Calculated properties

HfNbSi₂C₄ (P3m1) was studied in optB88-vdW, where its electronic DOS in a window of about ±0.2 eV centered on the Fermi energy equals 0.376 states/eV per atom.